Computed values

| compound | space group | theory | Eg of the adopted band structure in HSE06 with spin-orbit interaction [eV] |
|---|---|---|---|
| Ba3Co(CN)3 | P6_3/m | r²SCAN's bands fitted to HSE06's (with spin-orbit coupling) | 1.18 |